Relaxed structures from a DFT study of these cases:
- a 2-atom Nb cluster on α-cristobalite SiO2(101) with 4.9 F per nm²
- a single Nb adatom on α-cristobalite SiO2(101) with 4.9 F per nm²
- a 3-atom Nb cluster on α-cristobalite SiO2(101) with 4.9 F per nm²
- a 4-atom Nb cluster on α-cristobalite SiO2(101) with 4.9 F per nm²
- a 5-atom Nb cluster on α-cristobalite SiO2(101) with 4.9 F per nm²
- a 6-atom Nb cluster on α-cristobalite SiO2(101) with 4.9 F per nm²

They can include metastable forms and reference structures, such as a clean host or a free molecule. Learned potentials proposed many of the starting structures, and made any amorphous part.

A slab (F8H8Nb3O56Si32, net moment 1 μB), relaxed in r2SCAN+rVV10 with the first 40 atoms held:
107
Lattice="12.8567 0 0 -2.0524 12.6918 0 0 0 26.7" pbc="T T F"
H 7.08 2.814 2
H 3.353 5.987 2
H -0.375 9.16 2
H 8.755 12.333 2
H 1.73 0.184 2.474
H 10.859 3.357 2.474
H 7.132 6.53 2.474
H 3.405 9.703 2.474
O 5.86 1.102 3.332
O 2.133 4.275 3.332
O 11.262 7.448 3.332
O 7.535 10.621 3.332
Si 6.589 2.542 3.355
Si 2.862 5.715 3.355
Si -0.866 8.888 3.355
Si 8.264 12.061 3.355
Si 2.254 0.294 3.843
O 9.267 0.518 3.774
Si 11.383 3.467 3.843
O 5.539 3.691 3.774
Si 7.656 6.64 3.843
O 1.812 6.864 3.774
Si 3.929 9.813 3.843
O 10.941 10.037 3.774
O 0 2.816 3.898
O 9.129 5.989 3.898
O 5.402 9.162 3.898
O 1.675 12.335 3.898
Si 5.232 0.017 4.345
O 2.383 1.84 4.29
Si 1.505 3.19 4.345
O 11.512 5.013 4.29
Si 10.634 6.363 4.345
O 7.785 8.186 4.29
Si 6.907 9.536 4.345
O 4.058 11.359 4.29
O 7.806 2.578 4.414
O 4.078 5.75 4.414
O 0.351 8.923 4.414
O 9.48 12.096 4.414
Si 9.104 1.72 4.844
Si 5.376 4.894 4.843
Si 1.647 8.065 4.844
Si 10.782 11.231 4.848
O 10.407 2.675 4.866
O 6.68 5.848 4.866
O 2.959 9.006 4.858
O -0.784 12.202 4.858
O 5.254 0.639 5.836
O 1.538 3.829 5.833
O 10.657 7.001 5.83
O 6.949 10.191 5.823
O 8.898 1.15 6.34
O 5.181 4.326 6.342
O 1.449 7.436 6.32
O 10.616 10.577 6.308
Si 4.661 0.467 7.333
Si 0.973 3.653 7.33
Si 10.072 6.811 7.316
O 5.588 8.567 7.327
Si 6.379 9.979 7.309
O 0.138 2.278 7.391
O 9.298 5.394 7.363
O 1.772 11.816 7.457
O 3.727 1.747 7.663
O 0.005 4.902 7.688
O 9.065 8.01 7.69
O 5.344 11.16 7.691
Si 9.502 1.356 7.826
Si 5.774 4.531 7.83
Si 2.071 7.78 7.774
Si -1.606 10.835 7.785
O 10.957 0.689 7.933
O 7.229 3.85 7.948
O 3.506 7.01 7.916
O 2.296 9.357 7.946
O -0.158 10.173 7.944
O -1.54 12.436 7.998
O 9.647 2.92 8.203
O 5.951 6.103 8.185
Si 12.488 1.038 8.287
Si 8.741 4.24 8.334
Si 5.022 7.402 8.272
O 5.908 0.525 8.384
O 2.165 3.687 8.416
O 11.276 6.851 8.395
O 7.568 10.015 8.395
Si 1.268 10.736 8.619
Si 5.157 12.364 8.749
Si 3.498 2.863 8.791
Si -0.23 6.072 8.758
Si 8.915 9.205 8.772
O 10.192 10.168 8.823
O 8.503 0.613 8.855
O 4.76 3.861 8.883
O 1.02 7.117 8.861
F 0.428 11.904 9.68
F 12.6 1.456 9.8
F 8.81 4.762 9.816
F 5.101 7.969 9.77
Nb 3.147 9.706 10.008
F 3.314 2.22 10.21
F -0.355 5.489 10.215
F 8.713 8.584 10.2
F 4.981 11.686 10.183
Nb 1.482 8.238 11.027
Nb 1.339 10.613 11.28

A slab (F8H8Nb3O56Si32, net moment 1 μB), relaxed in r2SCAN+rVV10 with the first 40 atoms held:
107
Lattice="12.8567 0 0 -2.0524 12.6918 0 0 0 26.7" pbc="T T F"
H 7.08 2.814 2
H 3.353 5.987 2
H -0.375 9.16 2
H 8.755 12.333 2
H 1.73 0.184 2.474
H 10.859 3.357 2.474
H 7.132 6.53 2.474
H 3.405 9.703 2.474
O 5.86 1.102 3.332
O 2.133 4.275 3.332
O 11.262 7.448 3.332
O 7.535 10.621 3.332
Si 6.589 2.542 3.355
Si 2.862 5.715 3.355
Si -0.866 8.888 3.355
Si 8.264 12.061 3.355
Si 2.254 0.294 3.843
O 9.267 0.518 3.774
Si 11.383 3.467 3.843
O 5.539 3.691 3.774
Si 7.656 6.64 3.843
O 1.812 6.864 3.774
Si 3.929 9.813 3.843
O 10.941 10.037 3.774
O 0 2.816 3.898
O 9.129 5.989 3.898
O 5.402 9.162 3.898
O 1.675 12.335 3.898
Si 5.232 0.017 4.345
O 2.383 1.84 4.29
Si 1.505 3.19 4.345
O 11.512 5.013 4.29
Si 10.634 6.363 4.345
O 7.785 8.186 4.29
Si 6.907 9.536 4.345
O 4.058 11.359 4.29
O 7.806 2.578 4.414
O 4.078 5.75 4.414
O 0.351 8.923 4.414
O 9.48 12.096 4.414
Si 9.104 1.719 4.846
Si 5.375 4.895 4.839
Si 1.646 8.063 4.847
Si 10.779 11.238 4.844
O 10.409 2.671 4.866
O 6.68 5.846 4.868
O 2.952 9.019 4.864
O -0.774 12.194 4.865
O 5.289 0.656 5.827
O 10.652 7 5.823
O 6.929 10.162 5.837
O 1.573 3.775 5.857
O 8.904 1.122 6.331
O 5.146 4.312 6.326
O 1.432 7.469 6.326
O 10.585 10.653 6.334
Si 4.707 0.378 7.298
Si 10.159 6.79 7.349
O 5.618 8.476 7.345
Si 6.369 9.906 7.327
O 1.883 11.658 7.288
O 0.19 2.24 7.45
Si 0.976 3.652 7.354
O 9.387 5.367 7.42
O 3.656 1.554 7.671
O 0.081 4.918 7.682
O 9.097 7.966 7.701
O 5.319 11.071 7.718
Si 9.493 1.303 7.827
O 7.285 3.837 7.787
Si 5.816 4.477 7.786
Si 2.03 7.642 7.813
Si -1.673 10.852 7.822
O 10.97 0.655 7.923
O 3.503 6.965 7.88
O -0.21 10.179 7.929
O 9.62 2.85 8.242
O 5.912 6.021 8.239
O 2.226 9.214 8.173
O -1.513 12.423 8.182
Si 12.473 1.039 8.346
Si 8.766 4.208 8.335
Si 5.004 7.346 8.312
Si 1.315 10.529 8.288
O 5.89 0.419 8.394
O 11.387 6.907 8.363
O 7.573 9.963 8.399
O 2.214 3.612 8.462
Si 3.559 2.742 8.736
O 8.503 0.524 8.835
O 4.863 3.662 8.814
Si 8.908 9.14 8.785
Si 5.157 12.266 8.788
O 1.042 6.973 8.884
O 10.174 10.135 8.851
Si -0.367 5.846 9.001
F 11.218 4.661 9.476
F 8.588 4.674 9.828
F 5.017 7.891 9.79
F 1.409 11.087 9.76
F 12.515 1.476 9.864
F 3.347 2.128 10.19
F 8.717 8.533 10.22
F 4.948 11.672 10.225
Nb 1.735 4.207 10.888
Nb 1.097 6.542 11.066
Nb -0.484 4.769 11.386

A slab (F8H8Nb3O56Si32, net moment 1 μB), relaxed in r2SCAN+rVV10 with the first 40 atoms held:
107
Lattice="12.8567 0 0 -2.0524 12.6918 0 0 0 26.7" pbc="T T F"
H 7.08 2.814 2
H 3.353 5.987 2
H -0.375 9.16 2
H 8.755 12.333 2
H 1.73 0.184 2.474
H 10.859 3.357 2.474
H 7.132 6.53 2.474
H 3.405 9.703 2.474
O 5.86 1.102 3.332
O 2.133 4.275 3.332
O 11.262 7.448 3.332
O 7.535 10.621 3.332
Si 6.589 2.542 3.355
Si 2.862 5.715 3.355
Si -0.866 8.888 3.355
Si 8.264 12.061 3.355
Si 2.254 0.294 3.843
O 9.267 0.518 3.774
Si 11.383 3.467 3.843
O 5.539 3.691 3.774
Si 7.656 6.64 3.843
O 1.812 6.864 3.774
Si 3.929 9.813 3.843
O 10.941 10.037 3.774
O 0 2.816 3.898
O 9.129 5.989 3.898
O 5.402 9.162 3.898
O 1.675 12.335 3.898
Si 5.232 0.017 4.345
O 2.383 1.84 4.29
Si 1.505 3.19 4.345
O 11.512 5.013 4.29
Si 10.634 6.363 4.345
O 7.785 8.186 4.29
Si 6.907 9.536 4.345
O 4.058 11.359 4.29
O 7.806 2.578 4.414
O 4.078 5.75 4.414
O 0.351 8.923 4.414
O 9.48 12.096 4.414
Si 5.378 4.89 4.844
Si 1.652 8.077 4.842
Si 10.779 11.238 4.843
Si 9.102 1.714 4.853
O 10.405 2.674 4.865
O 6.68 5.847 4.868
O 2.964 9.012 4.864
O -0.779 12.198 4.865
O 5.26 0.666 5.816
O 1.529 3.808 5.842
O 10.656 6.976 5.843
O 6.953 10.157 5.832
O 8.897 1.114 6.332
O 5.169 4.303 6.334
O 10.583 10.627 6.322
O 1.441 7.56 6.359
Si 4.71 0.364 7.302
O 0.165 2.144 7.339
Si 0.959 3.55 7.328
Si 10.097 6.716 7.333
O 5.661 8.468 7.345
Si 6.38 9.928 7.321
O 1.91 11.624 7.293
O 9.365 5.275 7.359
O 3.644 1.53 7.685
O -0.033 4.758 7.731
O 9.058 7.882 7.736
O 5.328 11.075 7.687
Si 9.456 1.231 7.848
Si 5.764 4.445 7.829
Si 2.045 7.716 7.841
Si -1.639 10.789 7.801
O 10.947 0.595 7.921
O 7.235 3.801 7.92
O 3.506 7.024 7.909
O -0.166 10.142 7.884
O -1.533 12.358 8.201
Si 12.456 0.981 8.303
O 9.617 2.796 8.254
Si 8.753 4.144 8.332
O 5.891 6.001 8.255
Si 5.033 7.351 8.3
O 5.922 0.458 8.353
O 2.162 3.555 8.406
O 11.313 6.773 8.399
O 2.236 9.253 8.376
O 7.598 9.952 8.386
Si 1.272 10.695 8.501
Si 3.483 2.708 8.763
O 4.766 3.676 8.835
Si -0.219 5.954 8.795
Si 8.906 9.104 8.784
O 10.221 10.031 8.825
O 8.483 0.453 8.853
O 1.063 6.933 8.857
Si 5.086 12.176 8.903
F 12.537 1.509 9.788
F 8.799 4.701 9.805
F 5.043 7.894 9.796
F 3.286 2.077 10.198
F -0.397 5.362 10.238
F 8.705 8.523 10.229
Nb 2.816 9.658 10.593
Nb 1.473 11.515 10.93
Nb 4.365 11.399 11.286
F 5.014 0.145 11.536
F 5.802 10.454 12.05

A slab (F8H8Nb3O56Si32, net moment 1 μB), relaxed in r2SCAN+rVV10 with the first 40 atoms held:
107
Lattice="12.8567 0 0 -2.0524 12.6918 0 0 0 26.7" pbc="T T F"
H 7.08 2.814 2
H 3.353 5.987 2
H -0.375 9.16 2
H 8.755 12.333 2
H 1.73 0.184 2.474
H 10.859 3.357 2.474
H 7.132 6.53 2.474
H 3.405 9.703 2.474
O 5.86 1.102 3.332
O 2.133 4.275 3.332
O 11.262 7.448 3.332
O 7.535 10.621 3.332
Si 6.589 2.542 3.355
Si 2.862 5.715 3.355
Si -0.866 8.888 3.355
Si 8.264 12.061 3.355
Si 2.254 0.294 3.843
O 9.267 0.518 3.774
Si 11.383 3.467 3.843
O 5.539 3.691 3.774
Si 7.656 6.64 3.843
O 1.812 6.864 3.774
Si 3.929 9.813 3.843
O 10.941 10.037 3.774
O 0 2.816 3.898
O 9.129 5.989 3.898
O 5.402 9.162 3.898
O 1.675 12.335 3.898
Si 5.232 0.017 4.345
O 2.383 1.84 4.29
Si 1.505 3.19 4.345
O 11.512 5.013 4.29
Si 10.634 6.363 4.345
O 7.785 8.186 4.29
Si 6.907 9.536 4.345
O 4.058 11.359 4.29
O 7.806 2.578 4.414
O 4.078 5.75 4.414
O 0.351 8.923 4.414
O 9.48 12.096 4.414
Si 9.102 1.717 4.842
Si 1.646 8.065 4.844
Si 10.779 11.239 4.844
O 10.405 2.674 4.866
Si 5.379 4.889 4.852
O 6.679 5.85 4.863
O 2.953 9.016 4.866
O -0.774 12.194 4.865
O 5.259 0.647 5.833
O 1.533 3.826 5.831
O 10.659 6.993 5.835
O 6.948 10.178 5.83
O 8.896 1.093 6.314
O 5.225 4.281 6.338
O 1.406 7.48 6.325
O 10.584 10.649 6.332
Si 4.703 0.408 7.328
O 0.201 2.148 7.314
Si 0.965 3.572 7.319
Si 10.109 6.753 7.33
O 5.587 8.52 7.298
Si 6.363 9.934 7.313
O 9.339 5.333 7.358
O 1.896 11.671 7.35
O 3.673 1.586 7.718
O -0.071 4.744 7.715
O 9.079 7.931 7.727
O 5.345 11.116 7.708
Si 9.517 1.271 7.795
Si 5.792 4.496 7.845
O 3.498 6.966 7.826
Si 2.034 7.642 7.806
Si -1.663 10.832 7.82
O 10.981 0.6 7.878
O -0.204 10.156 7.913
O 7.262 3.837 7.998
O 9.685 2.84 8.134
O 5.922 6.077 8.154
O 2.201 9.197 8.209
O -1.506 12.39 8.21
Si 12.481 1.013 8.298
Si 8.799 4.162 8.315
Si 4.99 7.38 8.261
Si 1.31 10.53 8.323
O 5.918 0.457 8.389
O 2.167 3.603 8.391
O 11.317 6.789 8.395
O 7.566 9.947 8.394
O 8.526 0.553 8.838
Si 3.491 2.779 8.796
O 4.771 3.752 8.84
Si -0.232 5.933 8.797
O 1.064 6.883 8.841
Si 8.898 9.137 8.779
O 10.183 10.095 8.837
Si 5.171 12.3 8.795
F 4.944 7.974 9.727
F 12.506 1.568 9.767
F 9.035 4.613 9.823
F 1.358 11.062 9.799
F 3.294 2.17 10.224
F -0.444 5.327 10.225
F 8.726 8.546 10.24
F 4.968 11.686 10.219
Nb 8.066 6.322 11.337
Nb 5.844 5.999 11.59
Nb 7.058 6.028 13.526

A slab (F8H8Nb3O56Si32, net moment 1 μB), relaxed in r2SCAN+rVV10 with the first 40 atoms held:
107
Lattice="12.8567 0 0 -2.0524 12.6918 0 0 0 26.7" pbc="T T F"
H 7.08 2.814 2
H 3.353 5.987 2
H -0.375 9.16 2
H 8.755 12.333 2
H 1.73 0.184 2.474
H 10.859 3.357 2.474
H 7.132 6.53 2.474
H 3.405 9.703 2.474
O 5.86 1.102 3.332
O 2.133 4.275 3.332
O 11.262 7.448 3.332
O 7.535 10.621 3.332
Si 6.589 2.542 3.355
Si 2.862 5.715 3.355
Si -0.866 8.888 3.355
Si 8.264 12.061 3.355
Si 2.254 0.294 3.843
O 9.267 0.518 3.774
Si 11.383 3.467 3.843
O 5.539 3.691 3.774
Si 7.656 6.64 3.843
O 1.812 6.864 3.774
Si 3.929 9.813 3.843
O 10.941 10.037 3.774
O 0 2.816 3.898
O 9.129 5.989 3.898
O 5.402 9.162 3.898
O 1.675 12.335 3.898
Si 5.232 0.017 4.345
O 2.383 1.84 4.29
Si 1.505 3.19 4.345
O 11.512 5.013 4.29
Si 10.634 6.363 4.345
O 7.785 8.186 4.29
Si 6.907 9.536 4.345
O 4.058 11.359 4.29
O 7.806 2.578 4.414
O 4.078 5.75 4.414
O 0.351 8.923 4.414
O 9.48 12.096 4.414
Si 5.374 4.892 4.844
Si 1.65 8.066 4.843
Si 10.777 11.236 4.842
Si 9.105 1.716 4.85
O 10.406 2.677 4.864
O 6.681 5.844 4.866
O 2.953 9.02 4.865
O -0.776 12.192 4.866
O 5.262 0.652 5.831
O 1.525 3.818 5.836
O 10.676 7.005 5.829
O 6.938 10.166 5.833
O 8.936 1.112 6.336
O 5.144 4.307 6.328
O 1.455 7.474 6.331
O 10.573 10.611 6.314
Si 4.698 0.396 7.322
Si 0.985 3.572 7.336
O 9.326 5.333 7.291
Si 10.095 6.752 7.31
O 5.63 8.487 7.339
Si 6.38 9.918 7.326
O 1.882 11.663 7.319
O 0.226 2.149 7.368
O 3.666 1.569 7.72
O -0.048 4.746 7.744
O 9.067 7.924 7.712
O 5.346 11.09 7.72
Si 9.525 1.305 7.836
O 7.23 3.794 7.844
Si 5.764 4.468 7.812
Si 2.067 7.656 7.817
Si -1.661 10.785 7.795
O 10.998 0.646 7.944
O 3.527 6.978 7.907
O -0.196 10.113 7.873
O -1.492 12.35 8.145
O 9.65 2.885 8.163
O 5.933 6.023 8.217
O 2.226 9.213 8.21
Si 12.525 0.981 8.32
Si 8.729 4.191 8.253
Si 5.038 7.355 8.319
Si 1.302 10.527 8.299
O 5.907 0.426 8.389
O 2.201 3.619 8.392
O 11.297 6.768 8.392
O 7.593 9.962 8.39
O 8.515 0.552 8.836
Si 3.5 2.757 8.803
O 4.797 3.707 8.845
Si -0.226 5.961 8.784
O 1.059 6.916 8.835
Si 8.902 9.116 8.792
O 10.205 10.057 8.833
Si 5.171 12.285 8.796
F 8.707 4.804 9.723
F -0.164 1.427 9.829
F 5.086 7.9 9.791
F 1.321 11.076 9.77
F 3.289 2.151 10.228
F 8.704 8.501 10.219
F 4.974 11.678 10.225
F -0.415 5.404 10.256
Nb 10.649 2 11.483
Nb 10.509 4.272 11.503
Nb 10.674 2.956 13.532

A slab (F8H8Nb3O56Si32, net moment 1 μB), relaxed in r2SCAN+rVV10 with the first 40 atoms held:
107
Lattice="12.8567 0 0 -2.0524 12.6918 0 0 0 26.7" pbc="T T F"
H 7.08 2.814 2
H 3.353 5.987 2
H -0.375 9.16 2
H 8.755 12.333 2
H 1.73 0.184 2.474
H 10.859 3.357 2.474
H 7.132 6.53 2.474
H 3.405 9.703 2.474
O 5.86 1.102 3.332
O 2.133 4.275 3.332
O 11.262 7.448 3.332
O 7.535 10.621 3.332
Si 6.589 2.542 3.355
Si 2.862 5.715 3.355
Si -0.866 8.888 3.355
Si 8.264 12.061 3.355
Si 2.254 0.294 3.843
O 9.267 0.518 3.774
Si 11.383 3.467 3.843
O 5.539 3.691 3.774
Si 7.656 6.64 3.843
O 1.812 6.864 3.774
Si 3.929 9.813 3.843
O 10.941 10.037 3.774
O 0 2.816 3.898
O 9.129 5.989 3.898
O 5.402 9.162 3.898
O 1.675 12.335 3.898
Si 5.232 0.017 4.345
O 2.383 1.84 4.29
Si 1.505 3.19 4.345
O 11.512 5.013 4.29
Si 10.634 6.363 4.345
O 7.785 8.186 4.29
Si 6.907 9.536 4.345
O 4.058 11.359 4.29
O 7.806 2.578 4.414
O 4.078 5.75 4.414
O 0.351 8.923 4.414
O 9.48 12.096 4.414
Si 9.104 1.719 4.845
Si 5.376 4.89 4.844
Si 1.648 8.065 4.845
Si 10.779 11.237 4.847
O 10.408 2.674 4.865
O 6.677 5.849 4.866
O 2.954 9.019 4.866
O -0.774 12.193 4.865
O 5.257 0.662 5.824
O 1.542 3.829 5.828
O 10.676 7.001 5.828
O 6.912 10.151 5.844
O 8.915 1.127 6.334
O 5.182 4.276 6.322
O 1.444 7.469 6.329
O 10.586 10.648 6.336
Si 4.721 0.401 7.321
O 0.267 2.122 7.324
Si 0.997 3.562 7.322
O 9.358 5.317 7.314
Si 10.121 6.741 7.319
O 1.97 11.639 7.35
O 5.647 8.498 7.434
Si 6.409 9.922 7.36
O 3.661 1.542 7.734
O -0.053 4.715 7.73
O 9.089 7.913 7.717
Si 9.552 1.31 7.812
Si 5.807 4.433 7.805
Si 2.065 7.622 7.814
Si -1.635 10.806 7.817
O 5.38 11.098 7.776
O 11.013 0.632 7.878
O 7.279 3.778 7.875
O 3.537 6.952 7.856
O -0.16 10.153 7.861
O 9.706 2.869 8.197
O 5.955 5.997 8.187
O 2.23 9.175 8.224
O -1.493 12.362 8.225
O 5.962 0.494 8.349
Si 12.52 1.001 8.309
Si 8.781 4.181 8.297
Si 5.036 7.303 8.311
Si 1.342 10.513 8.316
O 2.217 3.615 8.378
O 11.335 6.769 8.38
O 7.658 9.98 8.376
Si 3.51 2.752 8.797
O 4.824 3.679 8.83
Si -0.219 5.917 8.797
O 1.087 6.857 8.835
Si 8.945 9.106 8.798
O 10.258 10.032 8.846
Si 5.204 12.342 8.785
O 8.566 0.569 8.85
F 12.553 1.559 9.776
F 8.811 4.729 9.767
F 5.022 7.728 9.841
F 1.358 11.058 9.788
F 3.294 2.166 10.231
F -0.431 5.327 10.23
F 8.74 8.484 10.221
F 4.928 11.822 10.256
Nb 5.081 9.644 11.421
Nb 6.808 9.538 12.875
Nb 4.722 9.389 13.804

A slab (F8H8Nb3O56Si32, net moment 1 μB), relaxed in PBEsol with the first 40 atoms held:
107
Lattice="12.8567 0 0 -2.0524 12.6918 0 0 0 26.7" pbc="T T F"
H 7.08 2.814 2
H 3.353 5.987 2
H -0.375 9.16 2
H 8.755 12.333 2
H 1.73 0.184 2.474
H 10.859 3.357 2.474
H 7.132 6.53 2.474
H 3.405 9.703 2.474
O 5.86 1.102 3.332
O 2.133 4.275 3.332
O 11.262 7.448 3.332
O 7.535 10.621 3.332
Si 6.589 2.542 3.355
Si 2.862 5.715 3.355
Si -0.866 8.888 3.355
Si 8.264 12.061 3.355
Si 2.254 0.294 3.843
O 9.267 0.518 3.774
Si 11.383 3.467 3.843
O 5.539 3.691 3.774
Si 7.656 6.64 3.843
O 1.812 6.864 3.774
Si 3.929 9.813 3.843
O 10.941 10.037 3.774
O 0 2.816 3.898
O 9.129 5.989 3.898
O 5.402 9.162 3.898
O 1.675 12.335 3.898
Si 5.232 0.017 4.345
O 2.383 1.84 4.29
Si 1.505 3.19 4.345
O 11.512 5.013 4.29
Si 10.634 6.363 4.345
O 7.785 8.186 4.29
Si 6.907 9.536 4.345
O 4.058 11.359 4.29
O 7.806 2.578 4.414
O 4.078 5.75 4.414
O 0.351 8.923 4.414
O 9.48 12.096 4.414
Si 9.107 1.719 4.856
O 10.414 2.677 4.884
Si 5.379 4.893 4.856
O 6.687 5.85 4.883
Si 1.649 8.061 4.862
O 2.965 9.008 4.874
Si 10.784 11.231 4.861
O -0.777 12.204 4.876
O 1.536 3.819 5.847
O 10.653 6.993 5.844
O 6.955 10.19 5.833
O 5.25 0.623 5.853
O 10.613 10.593 6.336
O 8.896 1.154 6.363
O 5.182 4.327 6.364
O 1.462 7.438 6.35
Si 10.071 6.817 7.34
Si 6.392 9.992 7.33
Si 4.662 0.483 7.362
Si 0.979 3.664 7.356
O 9.291 5.4 7.413
O 5.595 8.579 7.37
O 0.135 2.292 7.457
O 1.735 11.856 7.535
O 3.748 1.792 7.67
O 0.013 4.929 7.697
O 9.062 8.027 7.707
O 5.348 11.177 7.703
Si 2.096 7.809 7.811
Si -1.596 10.844 7.818
Si 9.509 1.36 7.855
Si 5.784 4.542 7.856
O 3.521 6.996 7.934
O 2.32 9.406 7.899
O 10.963 0.674 7.959
O 7.233 3.833 7.983
O -0.152 10.154 7.965
O -1.51 12.449 8.056
O 9.67 2.926 8.245
O 5.986 6.117 8.208
Si 12.489 1.041 8.348
Si 5.034 7.408 8.318
O 5.913 0.549 8.418
O 2.174 3.724 8.448
Si 8.742 4.238 8.389
O 11.274 6.874 8.43
O 7.58 10.048 8.426
Si 1.273 10.713 8.66
Si 3.509 2.891 8.822
Si -0.228 6.088 8.787
Si 8.922 9.217 8.805
Si 5.159 12.372 8.782
O 8.512 0.624 8.902
O 4.77 3.899 8.936
O 1.018 7.155 8.899
O 10.205 10.181 8.872
F 5.143 7.938 9.842
F 0.415 11.803 9.801
F 12.57 1.443 9.875
F 8.8 4.744 9.885
Nb 3.244 9.647 9.93
F 3.317 2.233 10.242
F -0.347 5.491 10.247
F 8.708 8.593 10.239
F 4.981 11.691 10.226
Nb 1.607 8.18 10.954
Nb 1.464 10.503 11.273

A slab (F8H8Nb3O56Si32, net moment 1 μB), relaxed in rev-vdW-DF2 with the first 40 atoms held:
107
Lattice="12.8567 0 0 -2.0524 12.6918 0 0 0 26.7" pbc="T T F"
H 7.08 2.814 2
H 3.353 5.987 2
H -0.375 9.16 2
H 8.755 12.333 2
H 1.73 0.184 2.474
H 10.859 3.357 2.474
H 7.132 6.53 2.474
H 3.405 9.703 2.474
O 5.86 1.102 3.332
O 2.133 4.275 3.332
O 11.262 7.448 3.332
O 7.535 10.621 3.332
Si 6.589 2.542 3.355
Si 2.862 5.715 3.355
Si -0.866 8.888 3.355
Si 8.264 12.061 3.355
Si 2.254 0.294 3.843
O 9.267 0.518 3.774
Si 11.383 3.467 3.843
O 5.539 3.691 3.774
Si 7.656 6.64 3.843
O 1.812 6.864 3.774
Si 3.929 9.813 3.843
O 10.941 10.037 3.774
O 0 2.816 3.898
O 9.129 5.989 3.898
O 5.402 9.162 3.898
O 1.675 12.335 3.898
Si 5.232 0.017 4.345
O 2.383 1.84 4.29
Si 1.505 3.19 4.345
O 11.512 5.013 4.29
Si 10.634 6.363 4.345
O 7.785 8.186 4.29
Si 6.907 9.536 4.345
O 4.058 11.359 4.29
O 7.806 2.578 4.414
O 4.078 5.75 4.414
O 0.351 8.923 4.414
O 9.48 12.096 4.414
Si 9.105 1.717 4.862
O 10.415 2.677 4.893
Si 5.377 4.889 4.861
O 6.688 5.85 4.893
Si 1.648 8.06 4.865
O 2.967 9.008 4.885
Si 10.783 11.227 4.867
O -0.776 12.202 4.885
O 1.546 3.839 5.842
O 10.658 7.012 5.84
O 6.947 10.197 5.836
O 5.246 0.635 5.853
O 1.446 7.423 6.35
O 10.61 10.56 6.333
O 8.886 1.14 6.365
O 5.172 4.302 6.363
Si 0.966 3.661 7.344
Si 10.06 6.818 7.332
Si 6.366 9.988 7.33
Si 4.65 0.469 7.361
O 0.137 2.272 7.403
O 9.287 5.389 7.373
O 5.571 8.565 7.352
O 1.77 11.804 7.515
O 3.697 1.752 7.683
O -0.023 4.912 7.688
O 9.036 8.019 7.704
O 5.32 11.175 7.711
Si 2.078 7.759 7.816
Si -1.598 10.818 7.818
O 10.967 0.648 7.946
Si 9.514 1.346 7.854
Si 5.784 4.509 7.855
O 7.239 3.802 7.972
O 3.513 6.964 7.962
O 2.325 9.344 7.995
O -0.151 10.127 7.977
O -1.503 12.43 8.022
O 9.691 2.918 8.233
O 5.992 6.091 8.197
Si 12.5 1.026 8.314
Si 5.037 7.383 8.31
O 5.9 0.559 8.425
Si 8.752 4.228 8.365
O 11.258 6.873 8.433
O 7.551 10.037 8.437
O 2.152 3.718 8.452
Si 1.268 10.709 8.682
Si 3.482 2.868 8.831
Si -0.252 6.065 8.794
Si 8.899 9.207 8.812
Si 5.148 12.378 8.791
O 8.511 0.621 8.906
O 4.764 3.86 8.931
O 1.014 7.109 8.919
O 10.189 10.17 8.873
F 12.599 1.453 9.841
F 5.142 7.932 9.829
F 0.405 11.862 9.766
F 8.813 4.761 9.858
Nb 3.17 9.665 10.073
F -0.395 5.444 10.248
F 8.69 8.57 10.247
F 4.969 11.702 10.241
F 3.286 2.219 10.26
Nb 1.514 8.198 11.091
Nb 1.339 10.544 11.356
